Simulation summary

[r²SCAN+rVV10] Ag3SnSe2S2 (C2): E_form = -0.21 eV/atom
[DFT (r2SCAN)] Zr3RhO (Cmcm): Zr 4d contribution to N(EF) in states per eV per Zr atom = 0.54, Rh 4d contribution to N(EF) in states per eV per Rh atom = 0.38, O 2p contribution to N(EF) in states per eV per O atom = 0.048